Computed values

When GaAl₂PAs₂ [Imm2, No. 44] is calculated with PBE, the heat of formation is -0.5 eV atom⁻¹.
When TaMoSe₂S₂ [P6̄m2, No. 187] (SL with (m, n) = (2, 2)) is calculated with rev-vdW-DF2, the heat of formation is -0.9 eV atom⁻¹.
When Ti₂PdZn [P4/mmm, No. 123] is calculated with PBEsol, the mean atomic volume is 15 Å^3/atom.
When a two-dimensional (2D) nanosheet of ZrCl is calculated with PBEsol (remark: doubtful), the DOS within ~0.2 eV of EF is 0.250 states/eV per atom.
When CaPbSn₂F₄I₄ [P4mm, No. 99] (SL with (m, n) = (2, 2)) is calculated with rev-vdW-DF2, the mass density is 5.798 g/cm³, the nearest-neighbor distance averaged over all atoms is 2.759 Å, the cell length a is 4.121 Å, the cell parameter along the c axis is 36.03 Å, the mean separation ⟨d⟩ between lead and its 4 closest neighbors is 2.540 Å and the mean separation ⟨d⟩ between calcium and its 4 closest neighbors is 2.387 Å.
We ran LDA on a two-dimensional (2D) nanosheet of ordered In₀.₅Ga₀.₅S (remark: doubtful) and found that its CBM depth below vacuum is 4.8 eV.
We ran SevenNet-l3i5 (machine-learned potential) on PdNiSi₂ [Pmmn, No. 59] (remark: doubtful: it relaxed to a cell whose proportions differ from the given one's by over 8%) and found that its heat of formation is -0.4 eV atom⁻¹.
We ran LDA on Ti₂PdPtGeSi [Pmm2, No. 25] (SL with (m, n) = (1, 1)) and found that its heat of formation is -0.8 eV atom⁻¹.
When YTaSiGe [Pc] (2 + 2 superlattice) is calculated with PBE, the DOS within ~0.4 eV of EF is 0.363 states/eV per atom.
When a sheet of MoS2 (two layers, turned 180°, S over S) is calculated with PBE+D3(BJ), the bilayer binding energy is 0.340 J m⁻².
We ran r²SCAN on AgCuSn [I4/mmm, No. 139] and found that its heat of formation is 0.1 eV atom⁻¹.
When AlGaPAs [Pmm2] (1 + 1 superlattice) is calculated with PET-OMat-S (machine-learned potential), the mean atomic volume is 22 Å^3/atom.
We ran PBE+SOC on ordered SnSSe₀.₂₅Te₀.₇₅ [Cm, No. 8] and found that its DOS within ~0.4 eV of EF is 0.215 states/eV per atom.
When CuAuAgIn [P4/mmm, No. 123] (SL with (m, n) = (1, 1)) is calculated with PBEsol, the heat of formation is -0.1 eV atom⁻¹.
We ran PBE+D3(BJ) on a sheet of InSbSeTe2 (remark: doubtful) and found that its CBM depth below vacuum is 4.8 eV.
When a two-dimensional (2D) nanosheet of PtSe₂ is calculated with HSE06@PBE, the theoretical bandgap is 1.8 eV.